First-principles data

With r2SCAN, we obtain for Nd4Ru3OsSi4 (space group P-4m2, no. 115) a formation energy from the elements of -0.80 eV per atom. Calculations on Li2MgGeSe4 (space group Pmn21) with r2SCAN+rVV10 yield a formation energy from the elements of -1.04 eV per atom. With r2SCAN+rVV10, we obtain for Y3Te4F (space group C2/m) a formation energy from the elements of -2.07 eV per atom. With PBEsol, we obtain for eta-MgZn2 (space group P6_3/mmc, no. 194) a formation energy from the elements of -0.15 eV per atom. Experimentally, it has a formation enthalpy of -32.7 kJ/mol (MgZn2 type (C14), 298 K). Calculations on KZnSb (space group P6_3/mmc, no. 194) with r2SCAN+rVV10 yield a formation energy from the elements of -0.50 eV per atom. Calculations on Rh3Ga2Ge5 (space group I-43m, no. 217) with r2SCAN yield a formation energy from the elements of -0.34 eV per atom. Calculations on B4TeSe3 (space group Pm) with HSE06+D3 yield a formation energy from the elements of -0.11 eV per atom. Calculations on Li2BaI4 (space group P4/nbm, no. 125) with r2SCAN+rVV10 yield a formation energy from the elements of -1.66 eV per atom. With r2SCAN+rVV10, we obtain for EuAl2Ge2 (space group P-3m1) a formation energy from the elements of -0.52 eV per atom. With r2SCAN, we obtain for CeTaC2 (space group R-3m) a formation energy from the elements of -0.54 eV per atom. With r2SCAN, we obtain for K2SnO2 (space group P2_12_12_1, no. 19) a formation energy from the elements of -1.56 eV per atom. With r2SCAN, we obtain for hexagonal V2N a formation energy from the elements of -1.09 eV per atom. In the lab, V2N (P-31m) shows a formation enthalpy of -264.5 kJ/mol (298 K). Calculations on K2ZrAs2 (space group P-3m1, no. 164) with BEEF-vdW yield a formation energy from the elements of -0.56 eV per atom. With r2SCAN+rVV10, we obtain for ZnInIO6 (space group P321, no. 150) a formation energy from the elements of -1.15 eV per atom. With r2SCAN, we obtain for AgInS2 (space group Pna21) a formation energy from the elements of -0.57 eV per atom. Calculations on Pb2CdO2I2 (space group C2/m, no. 12) with r2SCAN+rVV10 yield a formation energy from the elements of -1.10 eV per atom.